Ba₃O₇Ti₂ [Fmm2, #42]; r2SCAN; lowest optical phonon at the zone centre (negative if imaginary): 79.05 cm⁻¹; mean electronic relative permittivity: 4.875; long-wavelength refractive index (mean over directions): 2.208
Al₅Ir₄W [P4/mmm, #123]; MACE-MPA-0 (machine-learned potential); volume: 13.8 Å³/atom
Mo₂SSe₂Te [R3m, #160], -2.4% equibiaxial strain in (0001); r²SCAN+D3(BJ); strain normal to the (0001) plane: 1.440 %
K₂NaNbO₈ [I4̄2m, #121]; r2SCAN; hole mass (harmonic mean over directions): 3.404 m_e
LaLiO2 [P63/mmc]; LDA; calculated smallest direct gap: 3.277 eV
MoPt2-type Pt₂W; EAM (force field); volume: 16.1 Å³/atom
CSe₂TaW [P3m1, #156]; rev-vdW-DF2; volume: 17.0 Å³/atom
RbScTe₂ [P3̄m1, #164]; PBEsol (remark: without LO-TO splitting); highest zone-center phonon: 242 cm-1